compound  system  method  remark  result
amorphous Al₂O₃ with 7.2 OH/nm²  reaction FC6H4NH2 → C6H5FN* + H* (by N-H scission), A = 1.11 nm² per cell  r²SCAN+rVV10  one patch of a glass that a learned potential made; the slab has a lower form  H–O separation at the saddle point for the bond that forms 1.14 Å; N–Al separation at the saddle point for the bond that forms 1.91 Å; dTS(N–H) of the bond cleaved in the reaction 1.46 Å; lower bound on the imaginary frequency of the transition state 642 cm-1
β-phase Si₃N₄(0001) with surface group densities of 6.0 nm⁻² (NH₂) and 6.0 nm⁻² (NH)  reaction N-H* + SiPh(OMe)3 → N-SiPh(OMe)2* + MeOH (first ligand exchange), A = 1.50 nm² per surface cell  r²SCAN+rVV10  -  TS distance between the H and O atoms that become bonded 1.31 Å; TS distance between the Si and N atoms that become bonded 1.81 Å; d(N–H) at the TS (bond cleaved) 1.19 Å; d(Si–O) at the TS (bond cleaved) 2.22 Å; lower bound on the imaginary frequency of the transition state 777 cm-1
amorphous SiO₂ with 4.1 OH/nm²  reaction C2F3O2* + H* → CF3COOH at a full inhibitor layer of CF3COOH (bound by CF3COOH + OH* → C2O2F3* + H2O; 3.4 per nm²), A = 1.45 nm² per cell  r²SCAN+rVV10  one patch of a glass that a learned potential made; the slab has a lower form  H–O separation at the saddle point for the bond that forms 1.12 Å; O–Si separation at the saddle point for the bond that forms 1.91 Å; dTS(O–H) of the bond cleaved in the reaction 1.31 Å; dTS(O–Si) of the bond cleaved in the reaction 1.80 Å; lower bound on the imaginary frequency of the transition state 196 cm-1; zero-point energy correction to the activation energy -0.07 eV
amorphous HfO₂ with 6.7 OH/nm²  reaction C2H5O* + H* → EtOH at a full inhibitor layer of ethanol (bound by EtOH + OH* → C2H5O* + H2O; 5.9 per nm²), A = 1.19 nm² per cell  r²SCAN+rVV10  one patch of a glass that a learned potential made  H–O separation at the saddle point for the bond that forms 1.20 Å; dTS(O–H) of the bond cleaved in the reaction 1.22 Å; dTS(O–Hf) of the bond cleaved in the reaction 2.21 Å; lower bound on the imaginary frequency of the transition state 948 cm-1; zero-point energy correction to the activation energy -0.12 eV
amorphous TiO2 with 4.1 OH per nm²  reaction BuPO3H2 → O2P(OH)Bu* + H* (by O-H scission; BuPO3H2 = butylphosphonic acid), 1.46 nm² cell  r²SCAN+rVV10  one patch of a glass that a learned potential made  H–O separation at the saddle point for the bond that forms 1.30 Å; O–Ti separation at the saddle point for the bond that forms 2.47 Å; dTS(O–H) of the bond cleaved in the reaction 1.13 Å; lower bound on the imaginary frequency of the transition state 461 cm-1